Within HSEsol, Rb2CuInBr6 in I4/m is found to have a formation energy from the elements of -1.24 eV atom⁻¹. CoTcCl6 in P4/n was studied in r2SCAN+U, where its net magnetic moment μ equals 0.00 μ_B/atom. Ga₄Hf₅Pb in No. 59 was studied in DFT-r2SCAN, where its volumetric mass density equals 11.71 g/cm³, its formation energy with respect to competing phases equals 67 meV atom⁻¹, its atomization energy per atom equals 5.05 eV atom⁻¹ and its N(E_F) equals 0.54 per eV per atom. BCaNNi in No. 129 was studied in DFT-r2SCAN, where its incompressibility equals 139 GPa. Cs2ZnSi2As4 in P42/mcm was studied in r2SCAN+rVV10, where its volumetric mass density equals 4.81 g/cm³, its formation energy with respect to competing phases equals 133 meV atom⁻¹, its atomization energy per atom equals 3.12 eV atom⁻¹ and its N(E_F) equals 0.02 per eV per atom. molysite (ferric chloride) was studied in r2SCAN+rVV10, where its splitting between majority- and minority-spin CBMs equals 0.00 eV. Eu₂F₃H in No. 224 was studied in DFT-r2SCAN, where its theoretical VBM–CBM gap equals 0.31 eV. Within DFT-HSE06, AlAsCa₂O₆ in No. 14 is found to have a formation energy from the elements of -2.54 eV atom⁻¹. Within DFT-PBE, RbSnI3 in Pnma is found to have a net magnetic moment μ of 0.00 μ_B/atom. Within HISS, As₂BaSi₂ in No. 105 is found to have a HISS-predicted energy gap of 1.03 eV and a theoretical HISS minimum direct gap minus fundamental gap of 0.12 eV. SrPa2O6 in P-3m1 was studied in DFT-HSE06, where its theoretical VBM–CBM gap equals 4.95 eV. Au₃Rb₂ in No. 71 was studied in DFT-r2SCAN, where its formation energy from the elements equals -0.34 eV atom⁻¹. BeEuN₄Si₂ in No. 190 was studied in DFT-r2SCAN, where its incompressibility equals 184 GPa. AuF₄Hg in No. 2 was studied in DFT-r2SCAN, where its formation energy with respect to competing phases equals 80 meV atom⁻¹. Within DFT-PBE, HfNb₂Ru₄Ti in No. 123 is found to have a volumetric mass density of 10.64 g/cm³, a formation energy with respect to competing phases of 21 meV atom⁻¹, an atomization energy per atom of 7.04 eV atom⁻¹ and a N(E_F) of 0.98 per eV per atom. Within DFT-r2SCAN, B₂Mo₄NbSi in No. 140 is found to have a net magnetic moment μ of 0.00 μ_B/atom.